{"compound": "La2AuZn", "space_group": "Fm-3m", "method": "r²SCAN", "number of electrons in occupied 3d states per Zn atom": 9.9, "centroid of the occupied Zn 3d PDOS (EF = 0) [eV]": -7.34}
{"compound": "ZnMnSnF6", "space_group": "P-31c", "method": "r2SCAN+U", "number of electrons in occupied 3d states per Zn atom": 10, "occupied Zn 3d band centre relative to the VBM [eV]": -5.00, "number of electrons in occupied 3d states per Mn atom": 5.1, "occupied Mn 3d band centre relative to the VBM [eV]": -2.14, "number of electrons in occupied 5s states per Sn atom": 1.9, "occupied Sn 5s band centre relative to the VBM [eV]": -3.78}
{"compound": "AsInO3", "space_group": "#160", "method": "r²SCAN", "number of electrons in occupied 4p states per As atom": 1.7, "occupied As 4p band centre relative to the VBM [eV]": -2.86, "number of electrons in occupied 2p states per O atom": 4.9, "occupied O 2p band centre relative to the VBM [eV]": -2.28}
{"compound": "BaGaPd", "space_group": "#198", "method": "r²SCAN", "number of electrons in occupied 5p states per Ba atom": 6.0, "centroid of the occupied Ba 5p PDOS (EF = 0) [eV]": -13.95, "number of electrons in occupied 4d states per Pd atom": 9.4, "centroid of the occupied Pd 4d PDOS (EF = 0) [eV]": -3.14, "number of electrons in occupied 4s states per Ga atom": 1.5, "centroid of the occupied Ga 4s PDOS (EF = 0) [eV]": -6.08}
{"compound": "YRuIrB2", "space_group": "I-4m2", "method": "r²SCAN", "number of electrons in occupied 4d states per Y atom": 1.8, "centroid of the occupied Y 4d PDOS (EF = 0) [eV]": -2.93, "number of electrons in occupied 4d states per Ru atom": 7.3, "centroid of the occupied Ru 4d PDOS (EF = 0) [eV]": -3.03, "number of electrons in occupied 5d states per Ir atom": 7.8, "centroid of the occupied Ir 5d PDOS (EF = 0) [eV]": -3.89}
{"compound": "CrF6MnSb", "space_group": "#15", "method": "r2SCAN+U", "number of electrons in occupied 3d states per Mn atom": 5.1, "occupied Mn 3d band centre relative to the VBM [eV]": -3.39, "number of electrons in occupied 3d states per Cr atom": 4.3, "occupied Cr 3d band centre relative to the VBM [eV]": -1.49, "number of electrons in occupied 5s states per Sb atom": 1.9, "occupied Sb 5s band centre relative to the VBM [eV]": -7.87}
{"compound": "Cu2FeGa", "space_group": "#123", "method": "r²SCAN", "number of electrons in occupied 3d states per Cu atom": 9.7, "centroid of the occupied Cu 3d PDOS (EF = 0) [eV]": -3.42, "number of electrons in occupied 3d states per Fe atom": 6.8, "centroid of the occupied Fe 3d PDOS (EF = 0) [eV]": -2.62, "number of electrons in occupied 4s states per Ga atom": 1.3, "centroid of the occupied Ga 4s PDOS (EF = 0) [eV]": -7.19}
{"compound": "La4RuZn", "space_group": "#216", "method": "r²SCAN", "number of electrons in occupied 3d states per Zn atom": 10, "centroid of the occupied Zn 3d PDOS (EF = 0) [eV]": -6.86}
{"compound": "AsCaF7", "space_group": "#2", "method": "r²SCAN", "number of electrons in occupied 4s states per As atom": 0.6, "occupied As 4s band centre relative to the VBM [eV]": -9.13, "number of electrons in occupied 4p states per As atom": 0.9, "occupied As 4p band centre relative to the VBM [eV]": -5.40, "number of electrons in occupied 2p states per F atom": 5.6, "occupied F 2p band centre relative to the VBM [eV]": -2.18}
{"compound": "Au3GaSc4", "space_group": "#166", "method": "r²SCAN", "number of electrons in occupied 3d states per Sc atom": 1.9, "centroid of the occupied Sc 3d PDOS (EF = 0) [eV]": -2.36, "number of electrons in occupied 5d states per Au atom": 9.6, "centroid of the occupied Au 5d PDOS (EF = 0) [eV]": -5.28, "number of electrons in occupied 4s states per Ga atom": 1.3, "centroid of the occupied Ga 4s PDOS (EF = 0) [eV]": -6.55}
{"compound": "Nb4ZnC2Sb", "space_group": "P-6m2", "method": "r²SCAN", "number of electrons in occupied 4d states per Nb atom": 4.2, "centroid of the occupied Nb 4d PDOS (EF = 0) [eV]": -3.10, "number of electrons in occupied 3d states per Zn atom": 9.9, "centroid of the occupied Zn 3d PDOS (EF = 0) [eV]": -6.93, "number of electrons in occupied 2p states per C atom": 3.2, "centroid of the occupied C 2p PDOS (EF = 0) [eV]": -4.57}
{"compound": "O2SbSr2Te2", "space_group": "#12", "method": "r2SCAN+rVV10", "number of electrons in occupied 5s states per Te atom": 1.9, "centroid of the occupied Te 5s PDOS (EF = 0) [eV]": -11.08, "number of electrons in occupied 5p states per Te atom": 4.7, "centroid of the occupied Te 5p PDOS (EF = 0) [eV]": -2.42}
{"compound": "C6H9N3O5", "space_group": "#2", "method": "r2SCAN+rVV10", "number of electrons in occupied 2p states per N atom": 3.7, "occupied N 2p band centre relative to the VBM [eV]": -4.92}
{"compound": "ClCu2O8Pb2RuSr2", "space_group": "#123", "method": "r2SCAN+U", "number of electrons in occupied 6s states per Pb atom": 1.8, "occupied Pb 6s band centre relative to the VBM [eV]": -5.90, "number of electrons in occupied 6p states per Pb atom": 1.1, "occupied Pb 6p band centre relative to the VBM [eV]": -3.00, "number of electrons in occupied 3d states per Cu atom": 9.2, "occupied Cu 3d band centre relative to the VBM [eV]": -3.53}
{"compound": "CaCl6MgMn", "space_group": "#102", "method": "r2SCAN+U", "number of electrons in occupied 3d states per Mn atom": 5.2, "occupied Mn 3d band centre relative to the VBM [eV]": -2.48, "number of electrons in occupied 3p states per Cl atom": 5.7, "occupied Cl 3p band centre relative to the VBM [eV]": -1.85}
{"compound": "AsK2Tl", "space_group": "#11", "method": "r2SCAN+rVV10", "number of electrons in occupied 3p states per K atom": 6.0, "occupied K 3p band centre relative to the VBM [eV]": -14.77, "number of electrons in occupied 6s states per Tl atom": 1.6, "occupied Tl 6s band centre relative to the VBM [eV]": -5.88, "number of electrons in occupied 6p states per Tl atom": 1.8, "number of electrons in occupied 4s states per As atom": 1.7}
{"compound": "C17H13NO4Ti", "space_group": "#4", "method": "r2SCAN+rVV10", "number of electrons in occupied 2p states per C atom": 2.7, "occupied C 2p band centre relative to the VBM [eV]": -4.59, "number of electrons in occupied 2p states per O atom": 4.7, "occupied O 2p band centre relative to the VBM [eV]": -2.98}
{"compound": "Ag7NbO24S6", "space_group": "#148", "method": "r²SCAN", "number of electrons in occupied 2p states per O atom": 4.9, "occupied O 2p band centre relative to the VBM [eV]": -4.38}
{"compound": "CdF6MnPb", "space_group": "#163", "method": "r2SCAN+U", "number of electrons in occupied 6s states per Pb atom": 1.9, "occupied Pb 6s band centre relative to the VBM [eV]": -5.81, "number of electrons in occupied 6p states per Pb atom": 0.6, "occupied Pb 6p band centre relative to the VBM [eV]": -4.79, "number of electrons in occupied 4d states per Cd atom": 10, "occupied Cd 4d band centre relative to the VBM [eV]": -7.20}
{"compound": "Au2NiRh", "space_group": "#99", "method": "r²SCAN", "number of electrons in occupied 3d states per Ni atom": 8.7, "centroid of the occupied Ni 3d PDOS (EF = 0) [eV]": -2.02, "number of electrons in occupied 4d states per Rh atom": 8.3, "centroid of the occupied Rh 4d PDOS (EF = 0) [eV]": -2.56, "number of electrons in occupied 5d states per Au atom": 9.7, "centroid of the occupied Au 5d PDOS (EF = 0) [eV]": -4.46}
{"compound": "BaNaNbO6Ti", "space_group": "#216", "method": "r²SCAN", "number of electrons in occupied 2p states per O atom": 5.0, "occupied O 2p band centre relative to the VBM [eV]": -2.22}
{"compound": "BiCaO5V", "space_group": "#2", "method": "r²SCAN", "number of electrons in occupied 6s states per Bi atom": 1.7, "occupied Bi 6s band centre relative to the VBM [eV]": -7.86, "number of electrons in occupied 6p states per Bi atom": 1.3, "occupied Bi 6p band centre relative to the VBM [eV]": -3.39, "number of electrons in occupied 3d states per V atom": 3.0, "occupied V 3d band centre relative to the VBM [eV]": -3.48}
{"compound": "Ga4Mn3Ni9", "space_group": "#123", "method": "r²SCAN", "number of electrons in occupied 4p states per Ga atom": 2.8, "centroid of the occupied Ga 4p PDOS (EF = 0) [eV]": -4.13}
{"compound": "fenaksite (FeKNaO10Si4)", "method": "r2SCAN+U", "number of electrons in occupied 2p states per O atom": 5.2, "occupied O 2p band centre relative to the VBM [eV]": -5.07}
{"compound": "Ba2Ge2In3", "space_group": "#12", "method": "r²SCAN", "number of electrons in occupied 5p states per Ba atom": 5.9, "centroid of the occupied Ba 5p PDOS (EF = 0) [eV]": -13.78, "number of electrons in occupied 5s states per In atom": 1.4, "centroid of the occupied In 5s PDOS (EF = 0) [eV]": -4.79, "number of electrons in occupied 5p states per In atom": 2.0, "centroid of the occupied In 5p PDOS (EF = 0) [eV]": -2.61}
{"compound": "Ga3GeLa2Rh4", "space_group": "#115", "method": "r²SCAN", "number of electrons in occupied 4p states per Ge atom": 2.6, "centroid of the occupied Ge 4p PDOS (EF = 0) [eV]": -3.31}
{"compound": "CoCuGaNb", "space_group": "#216", "method": "r²SCAN", "number of electrons in occupied 4s states per Ga atom": 1.1, "occupied Ga 4s band centre relative to the VBM [eV]": -7.85, "number of electrons in occupied 4p states per Ga atom": 2.7, "occupied Ga 4p band centre relative to the VBM [eV]": -3.72}
{"compound": "C11H11BrO2S", "space_group": "P-1", "method": "r2SCAN+rVV10", "number of electrons in occupied 3p states per S atom": 1.8, "occupied S 3p band centre relative to the VBM [eV]": -6.89, "number of electrons in occupied 4p states per Br atom": 5.0, "occupied Br 4p band centre relative to the VBM [eV]": -1.96}
{"compound": "CuNRuSr2", "space_group": "#123", "method": "r²SCAN", "number of electrons in occupied 4d states per Ru atom": 7.3, "centroid of the occupied Ru 4d PDOS (EF = 0) [eV]": -1.84, "number of electrons in occupied 3d states per Cu atom": 9.9, "centroid of the occupied Cu 3d PDOS (EF = 0) [eV]": -2.43, "number of electrons in occupied 2p states per N atom": 4.2, "centroid of the occupied N 2p PDOS (EF = 0) [eV]": -4.26}
{"compound": "Al3NiSi2Ti3", "space_group": "#189", "method": "r²SCAN", "number of electrons in occupied 3p states per Si atom": 3.1, "centroid of the occupied Si 3p PDOS (EF = 0) [eV]": -3.70}
{"compound": "Ag2Al2Y", "space_group": "#129", "method": "r²SCAN", "number of electrons in occupied 4d states per Y atom": 2.1, "centroid of the occupied Y 4d PDOS (EF = 0) [eV]": -1.92, "number of electrons in occupied 4d states per Ag atom": 9.7, "centroid of the occupied Ag 4d PDOS (EF = 0) [eV]": -5.69, "number of electrons in occupied 3p states per Al atom": 2.5, "centroid of the occupied Al 3p PDOS (EF = 0) [eV]": -2.76}
{"compound": "ordered Mg0.625Hg0.375", "space_group": "#193", "method": "r²SCAN", "number of electrons in occupied 5d states per Hg atom": 9.9, "centroid of the occupied Hg 5d PDOS (EF = 0) [eV]": -8.09}